Within r²SCAN, CuHf2Si2 (C2/m, No. 12) is found to have an enthalpy of formation of -0.7 eV/atom.